We ran HSE06 on ordered Zr0.5Ti0.5N (#123) (remark: doubtful: it includes the strain energy of another functional's geometry) and found that its formation energy is -1.8 eV per atom.
We ran SevenNet-0 (machine-learned potential) on Hf2Zr2CN3 (#164) and found that its elastic constant C44 is 93.07 GPa, its Poisson's ratio (Hill average) is 0.322, its longitudinal speed of sound in a polycrystal is 6.228 km/s, its transverse speed of sound in a polycrystal is 3.194 km/s and its elastic Debye temperature is 462.6 K.
When Y2InN (#12) is calculated with LDA, the calculated band gap is 0.0 eV.
When zinc-blende CdTe (F-43m) is calculated with vdW-DF2 (remark: doubtful: the gap is so narrow that the bands may be crossed or inverted), the calculated band gap is 0.1 eV. Measurements on it find a band gap of 1.4 eV (zincblende).
When ordered Mg0.5Zn0.5O (#160) (under biaxial strain of -1% in the (0001) plane) is calculated with PBEsol, the strain normal to the (0001) plane is 0.755 %.
We ran PBEsol on Cd4ZnTe5 (Imm2) (remark: doubtful) and found that its static dielectric constant is 12.
We ran HSE06 on La2AuAg3 (#25) (at 3 gigapascals) and found that its lowest optical phonon at the zone centre (negative if imaginary) is 54.64 cm⁻¹.
When YRu2Ga2C (#123) (at the lattice parameters of YFe2Ga2C) is calculated with HSE06, the density of states within about 0.2 eV of the Fermi level is 0.425 states/eV per atom.
When ScPb2TaO6 (#38) is calculated with MS1, the hole mass (harmonic mean over directions) is 0.620 m_e.
We ran MS1 on ordered CdS0.4Te0.6 (#44) and found that its hole mass (harmonic mean over directions) is 0.412 m_e.
We ran r²SCAN on W2TiC3 (#8) and found that its volume is 10 Å³ per atom.
When Rh3Ni (#187) is calculated with HSE06 (remark: not the ground state; doubtful), the density of states within about 0.2 eV of the Fermi level is 1.194 states/eV per atom and the mean Fermi velocity is 4.253 10⁵ m/s.